Simulation summary

| compound | case | functional | remark | result |
|---|---|---|---|---|
| amorphous SiO2 with 4.1 OH per nm² | reaction [C6H5O]* + HfCl4 → Cl* + [C6H5O]HfCl3 at a full inhibitor layer of phenol (bound by phenol + OH* → C6H5O* + H2O; 4.1 per nm²), 1.45 nm² cell, gas at 10 Pa | transition-state theory on optB88-vdW//r2SCAN+rVV10 | not checked against measurements; one patch of a glass that a learned potential made; the slab has a lower form; with estimated vibrations | log10 of the net rate per site in s⁻¹, ignoring competing reactions (150 °C) -22.1; log10 of the net rate per site in s⁻¹, ignoring competing reactions (250 °C) -18.1; log10 of the net rate per site in s⁻¹, ignoring competing reactions (350 °C) -15.3 |
| clean (110) facet of Mo | reaction MoO2Cl2 → MoO2Cl* + Cl* at a full inhibitor layer of (dimethylamino)dimethyl(3,3,3-trifluoropropyl)silane (bound by SiMe2(C2H4CF3)(NMe2) → SiC7H15NF3* + ½ H2; 2.0 per nm²), less one molecule per cell,, 10 Pa gas pressure, 1.54 nm² cell | transition-state theory on r2SCAN+rVV10 | not checked against measurements; the product can fall back, so it assumes a further step that takes 1 s; with estimated vibrations | log10 of the net rate per site in s⁻¹, ignoring competing reactions (250 °C) -1.2; log10 of the net rate per site in s⁻¹, ignoring competing reactions (400 °C) -0.9; log10 of the net rate per site in s⁻¹, ignoring competing reactions (550 °C) -0.7 |
| bare Ru(0001) | reaction Rh(acac)3 → Rh(acac)2* + acac* (Rh(acac)3 = tris(acetylacetonato)rhodium), 1.57 nm² cell, gas at 10 Pa | transition-state theory on optB88-vdW//r2SCAN+rVV10 | r2SCAN+rVV10 missed its lab check on sticking probabilities; crowded by its periodic images; from a constrained structure, not a true saddle; the adsorbed molecule has a nearly broken bond; the product can fall back, so it assumes a further step that takes 1 s; with estimated vibrations | log10 of the net rate per site in s⁻¹, ignoring competing reactions (150 °C) 2.5; log10 of the net rate per site in s⁻¹, ignoring competing reactions (250 °C) 2.6; log10 of the net rate per site in s⁻¹, ignoring competing reactions (350 °C) 2.3; log10 of the net rate per site in s⁻¹, ignoring competing reactions (450 °C) 2.1 |
| clean (111) facet of Cu | reaction Ru(tmm)(CO)3 → Ru(tmm)(CO)2* + CO* (Ru(tmm)(CO)3 = tricarbonyl(trimethylenemethane)ruthenium) at a full inhibitor layer of 1,3-diisopropylimidazol-2-ylidene (bound by IiPr → IiPr*; 1.3 per nm²), 10 Pa gas pressure, 1.48 nm² cell | transition-state theory on r2SCAN+rVV10 | not checked against measurements; from a constrained structure, not a true saddle; the inhibitors move aside, over an unknown barrier; the product can fall back, so it assumes a further step that takes 1 s; the top may be a constrained point on the way into the layer; with estimated vibrations | log10 of the net rate per site in s⁻¹, ignoring competing reactions (150 °C) -6.7; log10 of the net rate per site in s⁻¹, ignoring competing reactions (250 °C) -7.6; log10 of the net rate per site in s⁻¹, ignoring competing reactions (350 °C) -8.5 |
| bare TiN(100) surface | reaction GaCl3 → GaCl2* + Cl* at a full inhibitor layer of butanethiol (bound by BuSH → C4H9S* + ½ H2; 5.6 per nm²), 10 Pa gas pressure, 1.78 nm² cell | transition-state theory on r2SCAN+rVV10 | not checked against measurements; from a constrained structure, not a true saddle; other bonds change too; the inhibitors move aside, over an unknown barrier; the product can fall back, so it assumes a further step that takes 1 s; the reference layer relaxed to a lower form; the top may be a constrained point on the way into the layer; with estimated vibrations | log10 of the net rate per site in s⁻¹, ignoring competing reactions (150 °C) -19.4; log10 of the net rate per site in s⁻¹, ignoring competing reactions (250 °C) -18.1; log10 of the net rate per site in s⁻¹, ignoring competing reactions (350 °C) -17.2 |
| (2×1)-O/W(110) with 1/2 ML of O at 3-fold sites | reaction [C6H6N]* + Ru(EtCp)2 → EtCp* + [C6H6N]Ru(EtCp) (Ru(EtCp)2 = bis(ethylcyclopentadienyl)ruthenium) at a full inhibitor layer of aniline (bound by aniline → C6H6N* + ½ H2; 3.5 per nm²), less one molecule per cell,, 10 Pa gas pressure, 1.70 nm² cell | transition-state theory on r2SCAN+rVV10 | not checked against measurements; a lower path may exist; an inhibitor lifts off the surface, over an unknown barrier; from a constrained structure, not a true saddle; the final products' energy is unknown; with estimated vibrations | log10 of the net rate per site in s⁻¹, ignoring competing reactions (150 °C) -30.7; log10 of the net rate per site in s⁻¹, ignoring competing reactions (250 °C) -25.0; log10 of the net rate per site in s⁻¹, ignoring competing reactions (350 °C) -21.1 |
| amorphous HfO2 with 6.7 OH per nm² | reaction Hf(NMe2)4 → HfC8H24N4(H)* (in which the surface's O-H bond parts, with what it took from the surface in brackets; Hf(NMe2)4 = tetrakis(dimethylamido)hafnium) at a full inhibitor layer of dichlorodimethylsilane (bound by SiMe2Cl2 + H* → SiC2H6Cl* + HCl; 3.3 per nm²), less one molecule per cell,, 1.19 nm² cell, gas at 10 Pa | transition-state theory on HSE06-D3(BJ)//r2SCAN+rVV10 | not checked against measurements; a product has no bond to the surface, and might desorb; one patch of a glass that a learned potential made; the product can fall back, so it assumes a further step that takes 1 s; with estimated vibrations | log10 of the net rate per site in s⁻¹, ignoring competing reactions (150 °C) -15.7; log10 of the net rate per site in s⁻¹, ignoring competing reactions (250 °C) -16.7; log10 of the net rate per site in s⁻¹, ignoring competing reactions (350 °C) -17.3 |
| amorphous MoO3 with 4.1 × 10¹⁴ OH/cm² (model of Mo native oxide) | reaction Ru(PhEt)(Et-chd) → Ru(PhEt)* + Et-chd (Ru(PhEt)(Et-chd) = (1-ethyl-1,4-cyclohexadiene)(ethylbenzene)ruthenium), 10 Pa gas pressure, 1.46 nm² cell | transition-state theory on HSE06-D3(BJ)//r2SCAN+rVV10 | r2SCAN+rVV10 missed its lab check on sticking probabilities; a lower path may exist; an upper limit; from a constrained structure, not a true saddle; its electronic state is in doubt; one patch of a glass that a learned potential made; with estimated vibrations | log10 of the net rate per site in s⁻¹, ignoring competing reactions (150 °C) 0.9; log10 of the net rate per site in s⁻¹, ignoring competing reactions (250 °C) 3.2; log10 of the net rate per site in s⁻¹, ignoring competing reactions (350 °C) 4.0; log10 of the net rate per site in s⁻¹, ignoring competing reactions (450 °C) 4.0 |